Calculated properties

3C-SiC (F-43m) with Sb on 6.25% of the C sites (3.0×10²¹ cm⁻³) (periodic array of neutral dopants, at the undoped r2SCAN lattice, no spin-orbit coupling) was studied in HSE06 on r²SCAN geometries (remark: not checked against measurements), where its mean energy of the second-lowest Sb p level in the valence band (above the valence band edge) equals -0.600 eV, its bottom of the second-lowest Sb p level in the valence band (above the valence band edge) equals -0.670 eV, its top of the second-lowest Sb p level in the valence band (above the valence band edge) equals -0.480 eV, its filling of the second-lowest Sb p level in the valence band equals 100 % and its share on Sb of the second-lowest Sb p level in the valence band equals 36 %.